tetragonal CaMn2Sb2 (space group #99); r²SCAN; calculated least direct gap: 0.43 eV
Ga4SiTe4 (space group I-4); HSE06; calculated band gap: 1.80 eV